Simulation summary

LDA run on Cd4Zn4SbSe5Te2 [Pmm2, #25], distant pair (remark: doubtful: it includes the strain energy of another functional's geometry) finished: E_int of the pair (< 0 for attraction) = -0.289 eV
PBEsol run on Na8CdSb3 (sodium cadmium antimonide) [P-6, #174], distant pair (remark: doubtful) finished: E_int of the pair (< 0 for attraction) = 0.102 eV
SevenNet-0 (machine-learned potential) run on Sn3Si15Ge16Sb2 [Cm, #8], middle impurity pair finished: E_int of the pair (< 0 for attraction) = -0.007 eV
PBEsol run on MnFe3Co2Ni10 [P4mm], middle pair (remark: doubtful: the cells may differ in a second way, such as a distortion that only some of them made, so their differences needn't come from the stated change) finished: E_int of the pair (< 0 for attraction) = -0.124 eV
PET-MAD-S 1.6 (machine-learned potential) run on HfNb8N9 [Imm2], close pair finished: E_int of the pair (< 0 for attraction) = 0.111 eV
PBEsol run on Si6ON7 [P1, #1], middle impurity pair (remark: doubtful: it includes the strain energy of another functional's geometry) finished: E_int of the pair (< 0 for attraction) = -1.193 eV
PBEsol run on Zn7InS8 (zinc indium sulfide) [Cm, #8], short dopant–dopant distance (remark: doubtful) finished: E_int of the pair (< 0 for attraction) = -0.441 eV
SevenNet-l3i5 (machine-learned potential) run on Zr4Nb2CN5 [P2/m], close pair finished: E_int of the pair (< 0 for attraction) = 0.056 eV